First-principles data

[SevenNet-0 (machine-learned potential)] AgAlSe2 [P-4m2], Pb substituting for Ag, 1 in 8: ΔE_sub = 0.01 eV
[mBEEF] V4WZr [F-43m], neutral Zr vacancy, 24-site supercell: electronic DOS in a window of about ±0.4 eV centered on the Fermi energy = 1.303 states/eV per atom